Calculated properties

When the band of the C-C stretch of CH bonded to two C and Ru (mixed with the bend of CH bonded to two C and Ru; the higher in wavenumber of 2 such; 2 modes per cell) at the reacting site after the step O-H* + RuCpEt(CO)2 → O-Ru(C5H5)(CO)2* + C2H6 on (101) surface of α-cristobalite SiO2 with 4.9 Q³ silanols/nm² (1.6 nm² per periodic cell) is calculated with r²SCAN+rVV10 (remark: the product may have lower forms), the mean length of the stretching bonds is 1.427 Å, the Cartesian force constant between the bond's two atoms (along the bond) is 27.8 eV/Å² and the share of the named motion in the band is 72 %.